- In2GeS4 [Pnma]: r2SCAN shifted to the HSE06 gap static refractive index n(0) 2.79, optical permittivity ε_opt 7.79, real refractive index (589 nm) 3.16, long-wavelength birefringence 0.118, birefringence at a wavelength of 589 nm 0.052, energy at which direct absorption first reaches 1 per micrometre 1.99 eV
- triclinic C16H15ClN2OS [P-1, No. 2]: r2SCAN + SOC SOC-induced valence-band spin splitting 0.00 meV, valence-band spin-splitting coefficient α 0.00 eV Å, conduction-band spin splitting Δ_c 0.00 meV, conduction-band spin-splitting coefficient α 0.00 eV Å
- monoclinic C11H12Cl4CuN2 [C2/c, No. 15]: r2SCAN+rVV10 average volume of nitrogen atoms by Bader partitioning 10.6 Å3, average volume of hydrogen atoms by Bader partitioning 5.5 Å3, average volume of copper atoms by Bader partitioning 13.8 Å3, average volume of carbon atoms by Bader partitioning 9.9 Å3, average volume of chlorine atoms by Bader partitioning 31.9 Å3
- orthorhombic Cl1 Gd1 Se1 [Pmmn, No. 59]: r2SCAN+rVV10 hole DOS mass m_dh 2.2 m_e, valence band effective density of states N_v at 300 K 8.4e+19 cm⁻³, energy separation to the next valence band of the same spin 0.00 eV
- monoclinic Ce1 K3 Pm2 Se6 [C2/m, No. 12]: r2SCAN+rVV10 volume 30.4 A^3/atom
- rhombohedral Ga1 Ir2 Li6 [R-3m, No. 166]: DFT-r2SCAN average volume of lithium atoms by Bader partitioning 3.4 Å3, average volume of iridium atoms by Bader partitioning 36.9 Å3, average volume of gallium atoms by Bader partitioning 26.6 Å3
- tetragonal Ca1 Ga2 Ni1 Rh1 [I-4m2, No. 119]: DFT-r2SCAN resistivity–mean free path product along the worst axis 16.1 ×10⁻¹⁶ Ω m²
- Ca2SnS4 [Pnma]: DFT-HSE06 calculated direct band gap 3.44 eV, calculated band gap in the presence of spin-orbit coupling 3.42 eV, calculated min. direct gap (incl. SOC) 3.42 eV [measured: Ca2SnS4 (orthorhombic): band gap 2.32 eV]
- monoclinic palladium pyrophosphate (Pd2P2O7) [C2/c, No. 15]: DFT-r2SCAN C11 181 GPa, C12 46.6 GPa, C13 48.9 GPa, C22 61.7 GPa, C23 63.6 GPa, C33 91.7 GPa
- RbAlSi3O8 [P-1]: DFT-r2SCAN conduction-band effective mass 0.50 m_e
- orthorhombic Au3 Ba4 Ge1 [Pmm2, No. 25]: DFT-r2SCAN Ge-site V_zz -11.1 ×10²¹ V/m², germanium electric field gradient (EFG) asymmetry parameter 0.10, absolute value of the nuclear quadrupole coupling constant of germanium 52.8 MHz, highest NQR transition frequency for Ge 8.80 MHz
- monoclinic Ba1 Ga1 O5 W1 [C2/c, No. 15]: r2SCAN+U shifted to the HSE06 gap static refractive index n(0) 2.23, optical permittivity ε_opt 4.98, real refractive index (589 nm) 1.86, long-wavelength birefringence 0.357, birefringence at a wavelength of 589 nm 0.953, energy at which direct absorption first reaches 1 per micrometre 1.48 eV